Calculated properties

DFT (LDA) run on GeSn6C (Pm) finished: bulk elastic modulus = 55 GPa
PET-OMat-S (machine-learned potential) run on Ru2NiCu (R-3m) finished: bulk elastic modulus = 219 GPa
SevenNet-l3i5 (machine-learned potential) run on HfGe2SiO8 (P2) finished: bulk elastic modulus = 215 GPa
DFT-PBEsol run on InGa2As2Sb (I-4m2) finished: bulk elastic modulus = 58 GPa
PET-OMat-S (machine-learned potential) run on Hf2Zr3MoN6 (Cm) finished: bulk elastic modulus = 250 GPa
Stillinger-Weber (force field) run on CdHgSe2 (Cm) finished: bulk elastic modulus = 53 GPa
MACE-MPA-0 (machine-learned potential) run on Zr2TiSe6 (P-3m1) finished: bulk elastic modulus = 81 GPa
DFT (r2SCAN) run on magnesium cobaltite (Pmmn) finished: bulk elastic modulus = 176 GPa
DFT (LDA) run on rock-salt germanium(II) sulfide finished: bulk elastic modulus = 76 GPa; vs lab value: GeS (alpha-SnS type, Pnma): bulk modulus 40.7 GPa
RPBE run on manganese metal (Im-3m) (remark: not the ground state; doubtful: the cell isn't fully relaxed) finished: bulk elastic modulus = 244 GPa; vs lab value: Mn (I-43m): bulk modulus 123.56 GPa (298 K)
PET-OMat-S (machine-learned potential) run on VNbC2 (Fd-3m) finished: bulk elastic modulus = 278 GPa
EAM (force field) run on hcp cobalt metal finished: bulk elastic modulus = 195 GPa; vs lab value: bulk modulus 187 GPa (polycrystal, 298 K)
DFT-PBEsol run on ZrSiO4 (I-4m2) finished: bulk elastic modulus = 202 GPa; vs lab value: ZrSiO4 (phase not stated): bulk modulus 228 GPa
SevenNet-0 (machine-learned potential) run on NaYF4 (R-3m) finished: bulk elastic modulus = 50 GPa
PET-OMAD-S (machine-learned potential) run on TaNb4CN4 (Amm2) finished: bulk elastic modulus = 294 GPa
PET-OMat-S (machine-learned potential) run on rock-salt gallium(III) nitride (Fm-3m) finished: bulk elastic modulus = 209 GPa; vs lab value: bulk modulus 208 GPa (NaCl type, high-pressure phase, equation-of-state fit, high-pressure X-ray diffraction)